First-principles data

Crystal	Symmetry	Case	Theory	E_form [eV]
NbV3O8	Cmmm	neutral V vacancy (site 2 of 2), 24-atom cell, from the pure elements	DFT-PBEsol	4.6